DFT-PBEsol run on intermetallic Mg4Co (No. 72) (remark: without LO-TO splitting) finished: highest phonon wavenumber at q = 0 (without LO–TO splitting) = 282 1/cm
DFT (LDA) run on CdIn2HfO6 (cadmium indium hafnium oxide) (No. 187) finished: ΔEf = -2.07 eV atom⁻¹
DFT-HSE06 run on half-Heusler ZrPtPb finished: arithmetic mean of the Voigt and Reuss shear moduli = 63.71 GPa, VRH-averaged elastic modulus E = 165.3 GPa, C11 = 210.0 GPa, C12 = 99.07 GPa, C44 = 69.89 GPa, Poisson's ratio from the Hill-averaged bulk and shear moduli = 0.297
DFT-r2SCAN run on Pb3Zn2S5 (lead zinc sulfide) (No. 119) finished: D_calc = 5.435 g/cm3, average nearest-neighbour interatomic distance = 2.560 angstrom, lattice constant a = 4.107 angstrom, lattice parameter c = 33.07 angstrom, average nearest-neighbor distance at the 4-coordinate Pb site = 2.831 angstrom
SevenNet-l3i5 (machine-learned potential) run on BaScCuSe3 (Cmcm), +3% uniaxial strain along [100], other dimensions held finished: strain energy per atom = 6.144 meV atom⁻¹, uniaxial stress (+ tensile, − compressive) = 2.611 GPa
DFT-HSE06 run on ordered Mg0.25Cd0.25Hg0.5S (No. 25) finished: calculated band gap = 1.65 eV
r2SCAN+D3(BJ) run on TiSn3SSe7 (No. 156) finished: D_calc = 5.507 g/cm3, average nearest-neighbour interatomic distance = 2.649 angstrom, lattice constant a = 3.743 angstrom, average nearest-neighbor distance at the 6-coordinate Ti site = 2.594 angstrom
TASK run on C5H5NO3S (P21/c), at 4 GPa (remark: doubtful) finished: reciprocal of the direction-averaged inverse hole effective mass = 6.486 mₑ
HISS run on intermetallic Ta2Nb3Ti2 (No. 166) finished: near-Fermi-level density of states (DOS, window half-width ≈ 0.2 eV) = 1.030 states/eV per atom
DFT-r2SCAN run on TlRbLi2Te2 (thallium rubidium lithium telluride) (No. 99), at the lattice parameters of CsRbLi2Te2 finished: calculated direct band gap = 2.126 eV
GFN1-xTB (tight binding) run on Al2B6N5P3 (P3m1), +2% uniaxial strain along [1-100] finished: strain energy per atom = 3.056 meV atom⁻¹, uniaxial stress (+ tensile, − compressive) = 4.938 GPa
DFT-HSE06 run on monoclinic Ba2BiTaO6, uniaxially strained by +1.5% along [001] finished: longest Ta bond length in the first coordination shell = 1.998 angstrom, ⟨ε⊥⟩ = -0.487 %
LAK run on intermetallic Mg5Zr3 (No. 139), ε_biax = -4.5% in the (001) plane finished: near-Fermi-level density of states (DOS, window half-width ≈ 0.2 eV) = 0.808 states/eV per atom
MACE-MPA-0 (machine-learned potential) run on Ba3ZrTiRuO9 (Amm2) finished: lowest ω_opt(Γ) (< 0 if imaginary) = -255.6 1/cm
PET-OMAD-S (machine-learned potential) run on tantalum phosphide (TaP) (No. 194) finished: ΔEf = -0.40 eV atom⁻¹
DFT-r2SCAN run on SrPdF6 (strontium palladium fluoride) (No. 148) finished: average volume per atom = 15.0 Å³/atom
SevenNet-l3i5 (machine-learned potential) run on La2Lu2SiGeO (No. 65) finished: transverse wave speed cT in a polycrystalline solid = 2.101 km s⁻¹, Debye temperature from elastic constants = 246.3 K
DFT-HSE06 run on Au3Cu (P63/mmc) finished: bulk modulus B = 142 GPa
SevenNet-0 (machine-learned potential) run on Ba4CuPdSi6 (barium copper palladium silicide) (No. 42) finished: arithmetic mean of the Voigt and Reuss shear moduli = 18.78 GPa, VRH-averaged elastic modulus E = 50.15 GPa, Poisson's ratio from the Hill-averaged bulk and shear moduli = 0.335, longitudinal sound velocity vl (polycrystalline) = 3.992 km s⁻¹, transverse wave speed cT in a polycrystalline solid = 1.989 km s⁻¹, Debye temperature from elastic constants = 224.6 K
DFT-HSE06 run on 36H-silicon carbide, uniaxially strained by +1.5% along [0001] finished: calculated direct band gap = 3.932 eV, strain energy per atom = 4.022 meV atom⁻¹, uniaxial stress (+ tensile, − compressive) = 8.289 GPa; vs measured: unstrained SiC (3C, F-43m): smallest direct gap 6.0 eV (298 K)
DFT-HSE06 run on intermetallic Ba3La6CoCu2 (No. 162) finished: ΔEf = 0.10 eV atom⁻¹
DFT (LDA) run on In3ScO6 (indium scandium oxide) (No. 148) finished: calculated direct band gap = 2.069 eV
DFT-r2SCAN run on Tl2MnSiSe4 (No. 121) finished: reciprocal of the direction-averaged inverse hole effective mass = 1.692 mₑ, maximum spin magnetic moment on a single atom = 4.450 μ_B
PET-MAD-S 1.6+D3(BJ) (machine-learned potential) run on Sn3S5Te (No. 157) finished: ΔEf = -0.50 eV atom⁻¹